{"formula": "bare W(110)", "case": "reaction Mo(C6H6)2 → C12H11Mo* + H* (by C-H scission) at a full inhibitor layer of (dimethylamino)trimethylsilane (bound by SiMe3(NMe2) → SiC5H14N* + ½ H2; 2.0 per nm²), 1.48 nm² cell, gas at 10 Pa", "xc": "transition-state theory on rev-vdW-DF2//r²SCAN+rVV10", "remark": "not checked against measurements; the inhibitors move aside, over an unknown barrier; with estimated vibrations", "E_a(from adsorbed state, 250 °C) in the Arrhenius rate law [eV]": 1.41, "decadic logarithm of the rate coefficient in s⁻¹ for reaction out of the adsorbed state at 250 °C": -1.7}
{"formula": "bare Ru(0001) surface", "case": "reaction Ru(EtCp)2 → C14H17Ru* + H* (by C-H scission; Ru(EtCp)2 = bis(ethylcyclopentadienyl)ruthenium) at a full inhibitor layer of pyridine (bound by pyridine → pyridine*; 2.5 per nm²), 1.57 nm² cell, gas at 10 Pa", "xc": "transition-state theory on rev-vdW-DF2//r²SCAN+rVV10", "remark": "not checked against measurements; other bonds change too; the inhibitors move aside, over an unknown barrier; with estimated vibrations", "E_a(from adsorbed state, 250 °C) in the Arrhenius rate law [eV]": 0.93, "decadic logarithm of the rate coefficient in s⁻¹ for reaction out of the adsorbed state at 250 °C": 3.9, "log10 of the rate constant of the reverse reaction in s⁻¹ at 250 °C": 7.1, "log10 of the fraction of impinging molecules that react at 250 °C": -7.8}
{"formula": "amorphous Si3N4 with 4.3 NH2 and 4.3 NH per 100 Å² of surface", "case": "reaction [C5H8O2]H* + RuO4 → [C5H8O2]ORuO2(OH)* at a full inhibitor layer of pivalic acid (bound by tBuCOOH + NH2* → C5H9O2* + NH3; 3.4 per nm²), less one molecule per cell,, 1.16 nm² cell, gas at 10 Pa", "xc": "transition-state theory on r²SCAN+rVV10", "remark": "not checked against measurements; an unconfirmed saddle; its edge-sharing tetrahedra may be unusually reactive; one patch of a glass that a learned potential made; the slab has a lower form; with estimated vibrations", "E_a(from adsorbed state, 250 °C) in the Arrhenius rate law [eV]": 1.16, "log₁₀ of the Arrhenius prefactor for the surface reaction starting from the adsorbed state, in s⁻¹, at 250 °C": 11.7, "decadic logarithm of the rate coefficient in s⁻¹ for reaction out of the adsorbed state at 250 °C": 0.6, "log10 of the rate constant of the reverse reaction in s⁻¹ at 250 °C": -5.4, "log10 of the fraction of impinging molecules that react at 250 °C": -8.7}
{"formula": "amorphous HfO2 with 6.7×10¹⁴ OH/cm²", "case": "reaction [C4H10N]* + HfCp(NMe2)3 → NMe2* + [C4H10N]Hf(C5H5)(NMe2)2 (HfCp(NMe2)3 = (cyclopentadienyl)tris(dimethylamido)hafnium) at a full inhibitor layer of butylamine (bound by BuNH2 + OH* → C4H10N* + H2O; 4.2 per nm²), less one molecule per cell,, 1.19 nm² cell, gas at 10 Pa", "xc": "transition-state theory on optB88-vdW//r²SCAN+rVV10", "remark": "not checked against measurements; from a constrained structure, not a true saddle; one patch of a glass that a learned potential made; the constraint may raise the top; with estimated vibrations", "E_a(from adsorbed state, 250 °C) in the Arrhenius rate law [eV]": 1.31, "decadic logarithm of the rate coefficient in s⁻¹ for reaction out of the adsorbed state at 250 °C": -4.5, "log10 of the fraction of impinging molecules that react at 250 °C": -14.3}
{"formula": "methylated amorphous SiO2 (a model of SiOCH), with 2.8 Si-CH3 and 1.4 OH per nm²", "case": "reaction O-H* + BCl3 → O-BCl2* + HCl, 1.45 nm² cell, gas at 10 Pa", "xc": "transition-state theory on ωB97M-V//r²SCAN+rVV10", "remark": "r2SCAN+rVV10 missed its lab check on sticking probabilities; one patch of a glass that a learned potential made; the slab may have a lower form", "E_a(from adsorbed state, 250 °C) in the Arrhenius rate law [eV]": 0.64, "decadic logarithm of the rate coefficient in s⁻¹ for reaction out of the adsorbed state at 250 °C": 6.8, "log10 of the rate constant of the reverse reaction in s⁻¹ at 250 °C": 1.3, "log10 of the fraction of impinging molecules that react at 250 °C": -6.0}
{"formula": "amorphous TiO2 with 4.1×10¹⁴ OH/cm²", "case": "reaction O-H* + Ru(EtCp)2 → O-Ru(EtCp)* + EtCpH (Ru(EtCp)2 = bis(ethylcyclopentadienyl)ruthenium) at a full inhibitor layer of (dimethylamino)trimethylsilane (bound by SiMe3(NMe2) + H* → SiC3H9* + C2H7N; 3.4 per nm²), less one molecule per cell,, 1.46 nm² cell, gas at 10 Pa", "xc": "transition-state theory on optB88-vdW//r²SCAN+rVV10", "remark": "not checked against measurements; one patch of a glass that a learned potential made; with estimated vibrations", "E_a(from adsorbed state, 250 °C) in the Arrhenius rate law [eV]": 1.93, "decadic logarithm of the rate coefficient in s⁻¹ for reaction out of the adsorbed state at 250 °C": -5.9, "log10 of the rate constant of the reverse reaction in s⁻¹ at 250 °C": 3.5, "−k_B d ln k_des/d(1/T) of the gaseous product at 250 °C [eV]": 1.37, "decadic logarithm of the rate constant for release of the gaseous product from the surface in s⁻¹ at 250 °C": 5.1, "log10 of the fraction of impinging molecules that react at 250 °C": -13.5}
{"formula": "bare Mo(110) surface", "case": "reaction HfCl4 → HfCl4* (between the inhibitors) at a full inhibitor layer of trimethoxy(propyl)silane (bound by Si(nPr)(OMe)3 → SiC5H13O2* + CH2O* + ½ H2; 2.0 per nm²), 1.54 nm² cell, gas at 10 Pa", "xc": "transition-state theory on r²SCAN+rVV10", "remark": "not checked against measurements; from a constrained structure, not a true saddle; the inhibitors move aside, over an unknown barrier; the top may be a constrained point on the way into the layer; with estimated vibrations", "E_a(from adsorbed state, 250 °C) in the Arrhenius rate law [eV]": 0.48, "log₁₀ of the Arrhenius prefactor for the surface reaction starting from the adsorbed state, in s⁻¹, at 250 °C": 12.1, "decadic logarithm of the rate coefficient in s⁻¹ for reaction out of the adsorbed state at 250 °C": 7.4, "log10 of the rate constant of the reverse reaction in s⁻¹ at 250 °C": -6.1, "log10 of the fraction of impinging molecules that react at 250 °C": -5.4}
{"formula": "bare Cu(111) surface", "case": "reaction Hf(NMe2)4 → C8H23HfN4* + H* (by C-H scission; Hf(NMe2)4 = tetrakis(dimethylamido)hafnium) at a full inhibitor layer of CF3COOH (bound by CF3COOH → C2O2F3* + ½ H2; 6.1 per nm²), less one molecule per cell,, 1.48 nm² cell, gas at 10 Pa", "xc": "transition-state theory on r²SCAN+rVV10", "remark": "not checked against measurements; with estimated vibrations", "E_a(from adsorbed state, 250 °C) in the Arrhenius rate law [eV]": 0.54, "log₁₀ of the Arrhenius prefactor for the surface reaction starting from the adsorbed state, in s⁻¹, at 250 °C": 13.1, "decadic logarithm of the rate coefficient in s⁻¹ for reaction out of the adsorbed state at 250 °C": 7.9, "log10 of the rate constant of the reverse reaction in s⁻¹ at 250 °C": 4.1, "log10 of the fraction of impinging molecules that react at 250 °C": -4.0}